With SevenNet-0 (machine-learned potential), we obtain for ScNbO4 (space group P-4m2) (at 20 GPa) (remark: doubtful) an average volume per atom of 9.7 Å³ per atom.

With optB88-vdW, we obtain for orthorhombic V<sub>2</sub>Mo<sub>2</sub>Ge<sub>3</sub>Si<sub>5</sub> (space group Amm2) an average volume per atom of 14.3 Å³ per atom.